Computed values

DFT-HSE06 run on MnSi₂ (space group Fm-3m) finished: calculated VBM–CBM gap = 0.00 eV
r²SCAN50 run on Sn₂PtS₄Se₂ (space group C2/m), biaxially strained by +1% in the (100) plane, cell otherwise fixed finished: calculated E_g^dir = 4.007 eV
DFT-r2SCAN run on Sc₂B₃C (space group Imm2) (remark: without LO-TO splitting) finished: maximum zone-center phonon frequency (no LO-TO splitting) = 911 1/cm
DFT-HSE06 run on BaCuZnSn (space group R3m) finished: calculated VBM–CBM gap = 0.00 eV
DFT-HSE06 run on Mg₃ZnN (space group Pm-3m) (remark: doubtful: it includes the strain energy of another functional's geometry) finished: ΔE_f = -0.29 eV per atom
DFT-r2SCAN run on TiTaCr₄ (space group F-43m), biaxially strained by +2% in the (110) plane, cell otherwise fixed finished: calculated VBM–CBM gap = 0.00 eV
PET-OMAD-S (machine-learned potential) run on MgBeGe2P4 (space group I-4), -1% biaxial strain in the (110) plane finished: energy relative to the unstrained structure = 1.769 meV/atom, average in-plane stress (tensile positive) = -1.489 GPa
DFT-r2SCAN run on SrCuBiTe₃ (space group P2₁/m) finished: calculated VBM–CBM gap = 0.74 eV
rev-vdW-DF2 run on PbH2CdO2Cl2 (space group P3m1) finished: electron effective mass m* = 0.33 m_e
DFT-r2SCAN run on Hf₄PtPd (space group P4/mmm), +2.4% strain along the [001] axis, no transverse cell relaxation (remark: without LO-TO splitting) finished: maximum zone-center phonon frequency (no LO-TO splitting) = 170 1/cm
DFT-r2SCAN run on RbRhSe₂ (space group R3m) finished: crystallographic density D_x = 5.938 g cm⁻³, nearest-neighbor distance averaged over all atoms = 2.739 Å, cell parameter a = 3.866 Å, lattice constant c = 22.45 Å, average nearest-neighbor distance at the 3-coordinate Se site = 2.539 Å
DFT-PBEsol run on GaAl2BN4 (space group I-4), at 9 GPa finished: calculated E_g^dir = 2.996 eV
r²SCAN+D3(BJ)-ATM run on BaIn₂O₄ (space group I4₁/amd) finished: electron effective mass m* = 0.31 m_e
rVV10 run on ordered In₀.₅Ga₀.₅S₀.₇₅Se₀.₂₅ (space group R3m), biaxially strained by +2% in the (0001) plane, cell otherwise fixed (remark: without LO-TO splitting) finished: maximum zone-center phonon frequency (no LO-TO splitting) = 286 1/cm
DFT-PBEsol run on Ba₄Tl₃InAs₄ (space group Cm) (remark: doubtful) finished: static relative permittivity = 18.3
PET-MAD-S 1.6 (machine-learned potential) run on Cd2ZnSeTeS (space group Cc) finished: ΔE_f = -0.74 eV per atom
mBEEF run on ordered CdSe₀.₆Te₀.₄ (space group R3m) finished: ΔE_f = -0.62 eV per atom
DFT-PBEsol run on ordered YScSe₀.₅S₁.₅ (space group Pm) finished: density of states N(E) averaged over approximately E_F ± 0.4 eV = 0.417 states/eV per atom, polycrystalline shear modulus in the Voigt-Reuss-Hill approximation = 58.14 GPa, E_VRH = 145.6 GPa, max. Γ phonon freq. (computed cell) = 337.8 1/cm, E_mix (ref. YScSe₂ and YScS₂, both R3m) = 30.78 meV/atom, ν_H = 0.252
TASK run on ordered Cd₀.₈Zn₀.₂S₀.₆Te₀.₄ (space group R3m) finished: calculated VBM–CBM gap = 1.08 eV
DFT-HSE06 run on SrMgNH (space group R3m) finished: calculated VBM–CBM gap = 2.62 eV
PET-OMAD-S (machine-learned potential) run on GaB₃N₃As (space group P3m1) finished: volume per atom = 9.1 Å^3/atom
DFT (LDA) run on TaPt (space group Cmcm) (remark: doubtful: it includes the strain energy of another functional's geometry) finished: ΔE_f = -0.56 eV per atom
MACE-MPA-0+D3(BJ) (machine-learned potential) run on bismuthinite (Bi2S3) (space group Pnma), +1.5% biaxial strain in the (100) plane, other dimensions held finished: energy relative to the unstrained structure = 3.710 meV/atom, average in-plane stress (tensile positive) = 1.566 GPa
DFT-r2SCAN run on Sc₆LiCd₂Ga₃ (space group Immm) finished: crystallographic density D_x = 4.956 g cm⁻³, nearest-neighbor distance averaged over all atoms = 2.924 Å, cell parameter a = 4.815 Å, b = 6.821 Å, lattice constant c = 14.50 Å, mean interatomic distance between cadmium and its 8 nearest neighbouring atoms = 2.961 Å